{"compound": "GaS", "space_group": "P6_3/mmc, hexagonal", "experiment": "GaS (hexagonal, P63/mmc): formation enthalpy -209.2 kJ/mol (298 K)", "method": "vdW-DF-cx", "formation energy [eV/atom]": -0.58}
{"compound": "CuNa3I4", "space_group": "R-3m, rhombohedral", "method": "GGA-PBE", "formation energy [eV/atom]": -1.00}
{"compound": "Hg6SSe2Te3", "space_group": "P3m1", "method": "rSCAN", "remark": "doubtful: it includes the strain energy of another functional's geometry", "formation energy [eV/atom]": -0.19}
{"compound": "CrDyBa3S6", "space_group": "R-3c, rhombohedral", "method": "GGA-PBE", "formation energy [eV/atom]": -2.13}
{"compound": "WC", "space_group": "P6_3mc, hexagonal", "experiment": "WC (hexagonal, P-6m2): formation enthalpy -9.1 kcal/mol", "method": "GGA-PBE", "formation energy [eV/atom]": 0.43}
{"compound": "B1 SrS", "experiment": "formation enthalpy -108.1 kcal/mol (NaCl type)", "method": "GGA-PBEsol", "formation energy [eV/atom]": -2.21}
{"compound": "La2PtIn5Ga5", "space_group": "I-4m2", "method": "WC", "remark": "doubtful: it includes the strain energy of another functional's geometry", "formation energy [eV/atom]": -0.38}
{"compound": "TiSeN2S", "space_group": "I-4m2, tetragonal", "method": "GGA-PBEsol", "formation energy [eV/atom]": -0.08}
{"compound": "WZrS4", "space_group": "Pc, monoclinic", "method": "GGA-PBE", "formation energy [eV/atom]": -0.81}
{"compound": "MoWS2Se2", "system": "two-dimensional (2D) nanosheet", "method": "GGA-PBEsol", "remark": "doubtful: it includes the strain energy of another functional's geometry", "formation energy [eV/atom]": -0.78}
{"compound": "PdSi4", "space_group": "Ccce, orthorhombic", "method": "r²SCAN", "formation energy [eV/atom]": 0.12}
{"compound": "TiCuTlN2", "space_group": "P-4m2, tetragonal", "method": "GGA-PBEsol", "formation energy [eV/atom]": -0.36}